DFT (r2SCAN) run on PdPt3Si4Zn2 (C2, #5) finished: mean Pt–neighbor distance (9 nearest neighbors) = 2.612 Å, mean Pd–neighbor distance (9 nearest neighbors) = 2.620 Å